First-principles data

| formula | space group | functional | remark | result |
|---|---|---|---|---|
| Ca₄FeNi₂C₅ | C2/m, #12 | PBEsol | not the ground state | mean density of states in a window of roughly ±0.4 eV centred on EF 0.451 states/eV per atom; spin polarization around the Fermi energy -48.28 %; highest spin magnetic moment among all atomic sites 1.526 μB |
| magnesium dicarbide | I4/mmm, #139 | PBEsol | - | low-frequency dielectric constant 18.9 |